Sn2S3Se in Cm | PET-OMat-S (machine-learned potential) (remark: doubtful: it includes the strain energy of another functional's geometry) | energy relative to the Cm order with 38% unlike pairs 4.576 meV/atom